[DFT-LDA] cubic Cu5ZnO8 (F-43m), neutral O monovacancy (next to 4 Cu), 28-atom supercell: electronic density of states near the Fermi level (within about 0.4 eV) = 0.875 states/eV per atom, total spin magnetic moment of the cell = 0.001 μB, largest single-site spin moment (m_max) = 0.001 μB
[HSEsol] monoclinic AuSn3Sb (P21/c): electronic density of states near the Fermi level (within about 0.4 eV) = 0.337 states/eV per atom